Simulation summary

The etch step H(g) → H (on its neighbour Si), with none of the surface's bonds parted (the first reaction of H• near the Si-Si back bond of (*Si)3SiCl) on Si(111) with one Cl on each top Si atom (1.15 nm² supercell) was studied in HSE06-D3(BJ)//r2SCAN+rVV10 with a ωB97M-V cluster correction (remark: r2SCAN+rVV10 missed its lab check on barriers; another bond may react more easily; semilocal DFT tends to lower or remove radicals' barriers; the saddle may be that of another motion), where its activation barrier (from the adsorbed state) equals 0.31 eV, its transition-state energy (relative to the separated reactants) equals 0.31 eV, its reverse barrier equals 0.47 eV and its overall barrier (largest rise from any state to a later one) equals 0.31 eV.